Simulation summary

HSE06-D3//r²SCAN+rVV10 run on tricarbonyl(2,3-dimethylbutadiene)ruthenium adsorbed on amorphous HfO2 with 6.7 OH per nm², coverage 0.84 per nm², intact (remark: not checked against measurements; one small patch, and a learned potential made the glass) finished: adsorption energy (negative if bound) = -1.31 eV
transition-state theory on optB88-vdW//r²SCAN+rVV10 run on a-SiO₂ (4.1 OH/nm²), reaction O-H* + InMe3 → O-InMe2* + CH4 (InMe3 = trimethylindium), 1.45 nm² cell, gas at 10 Pa (remark: r2SCAN+rVV10 missed its lab check on sticking probabilities; one patch of a glass that a learned potential made; the slab has a lower form) finished: Arrhenius parameter Ea for the rate constant from the adsorbed state at 250 °C = 0.03 eV, log k (base 10, k in s⁻¹) for the surface reaction from the adsorbed state at 250 °C = 12.4, base-10 logarithm of the reverse rate coefficient in s⁻¹ at 250 °C = -3.1, log10 of the reactive uptake coefficient at 250 °C = 0.0
ωB97M-V without VV10//ωB97X-D3(BJ) run on gaseous AlH3(thf), name: trihydrido(tetrahydrofuran)aluminium (remark: not checked against measurements) finished: average static electronic dipole polarizability = 12.4 Å3
r2SCAN meta-GGA run on In-Ga-Zn oxide (amorphous, 2:2:1 metal atomic ratio), In atom (bonded to 6 O; 2.67 Å from the defect) at interstitial H (charge +1; as a hydroxyl; nearest metals Ga at 2.3 Å, Ga at 2.5 Å, Ga at 2.6 Å, In at 2.7 Å and In at 3.5 Å) (remark: such values missed their lab check, which had only other elements; a learned potential made the glass; includes a lasting rearrangement of the glass) finished: ¹¹⁵In quadrupole coupling C_Q (eQV_zz/h) = -183 MHz, asymmetry parameter η of the electric field gradient tensor = 0.62
rev-vdW-DF2 run on the reaction CCHC* → CHC* + C* on Co(0001) (remark: not checked against measurements) finished: ΔE of reaction with adsorbates at infinite separation = 0.11 eV
r2SCAN meta-GGA run on amorphous InGaZnO4, O atom (bonded to 1 In, 1 Ga and 1 Zn; 3.76 Å from the defect) at interstitial H (charge -1; as a hydroxyl; nearest metals Zn at 2.5 Å, Ga at 2.7 Å, Zn at 2.7 Å, In at 2.8 Å and Zn at 2.8 Å) (remark: such values missed their lab check; a learned potential made the glass; metals trap two of the electrons, and in HSE06 such forms are almost never as stable as charge +1; includes a lasting rearrangement of the glass) finished: ¹⁷O quadrupolar coupling constant C_Q = 5.70 MHz, asymmetry parameter η of the electric field gradient tensor = 0.07
LAK run on Nb₅Te₄ (I4/m), r2SCAN structure finished: ballistic conductance per unit area across the (001) plane = 0.407 ×10¹⁵ S/m², ballistic conductance per unit area across the (100) plane = 0.277 ×10¹⁵ S/m², ballistic conductance per unit area across the (110) plane = 0.279 ×10¹⁵ S/m², ballistic conductance per unit area across the (101) plane = 0.392 ×10¹⁵ S/m², ballistic conductance per unit area across the (111) plane = 0.380 ×10¹⁵ S/m²
PBE0-D3(BJ)/SMD//B3LYP-D4 with no outer waters run on the aqueous equilibrium [ZnF2(H2O)4] + F⁻ ⇌ [ZnF3(H2O)2]⁻ + 2 H2O (remark: the same calculation in ωB97M-V/SMD missed its lab check; the method's mean absolute error on like measurements is 8.8 log units) finished: log10 of the complex formation constant at 25 °C = 12.3
rev-vdW-DF2 run on reaction Rh(hfac)(CO)2* + O* → Rh(CO)2* + CF3C(O)2CHC(CF3)O* on Rh(211), hfac: hexafluoroacetylacetonate (remark: this method puts whole depositions too far uphill) finished: ΔE of reaction with adsorbates at infinite separation = 0.34 eV
HSE06 (relaxed in HSE06) run on amorphous indium gallium zinc oxide (In:Ga:Zn = 2:3:1 in atomic ratio) with interstitial oxygen, at a site where it rests at charge 0 as a peroxide ion, with O bonded to Ga at 1.95 Å, In at 2.11 Å, and O bonded to Ga at 2.09 Å, In at 2.17 Å, In at 2.27 Å, Fermi level at the conduction band minimum, against ½O2 (remark: a learned potential made the glass; not checked against measurements, and a related check on crystals missed; one site in one model; a lower form of another sort isn't counted) finished: E_f (q = -1) = 0.31 eV
BEEF-vdW on rescaled rev-vdW-DF2 geometries run on stepped Ru(101̄5) with one Ru atom at a depth of 3.9 Å replaced by Pt (remark: the same calculation in rev-vdW-DF2 missed its lab check on pure metals) finished: substitution energy of Pt for Ru relative to bulk Pt and bulk Ru = 0.04 eV
r2SCAN meta-GGA run on amorphous In2O3, In atom (neighbours O at 2.08, 2.09, 2.12, 2.20 and 2.46 Å; nearest metal In at 3.26 Å; 3.09 Å from the defect) at interstitial H (charge +1; as a hydroxyl; nearest metals In at 2.9 Å, In at 2.9 Å, In at 2.9 Å, In at 3.1 Å and In at 3.1 Å) (remark: such values missed their lab check, which had only other elements; a learned potential made the glass) finished: ¹¹⁵In quadrupole coupling C_Q (eQV_zz/h) = 202 MHz, asymmetry parameter η of the electric field gradient tensor = 0.26